DFT results

We ran MS2 on TlSe (P6_3/mmc, No. 194) (NiAs-type starting geometry) (remark: doubtful: it includes the strain energy of another functional's geometry) and found that its energy relative to the I4/mcm structure is 48.49 meV/atom.

We ran DFT (LDA) on ScAlO3 (Pm-3m, No. 221) (remark: doubtful: it includes the strain energy of another functional's geometry) and found that its energy relative to the I4/mcm structure is 236.4 meV/atom.

We ran DFT (PBE) on cubic perovskite SrRuO3 (remark: doubtful: it includes the strain energy of another functional's geometry) and found that its energy relative to the I4/mcm structure is 31.22 meV/atom.

We ran WC on rhombohedral LaAlO3 (R-3c, No. 167) (remark: doubtful: it includes the strain energy of another functional's geometry) and found that its energy relative to the I4/mcm structure is 0.050 meV/atom.

When fluorite-type Al2Cu (Fm-3m) is calculated with PBE+D3(BJ) (remark: doubtful: it includes the strain energy of another functional's geometry), the energy relative to the I4/mcm structure is 7.70 meV/atom.